Calculated properties

With HSE06+D3, we obtain for Mg2ZnI6 in C2/m, No. 12 a volume per atom of 34.6 A^3/atom.
Calculations on Ga2Al2PSb2As in C2, No. 5 with PET-OMAD-S (machine-learned potential) yield a volume per atom of 24.8 A^3/atom.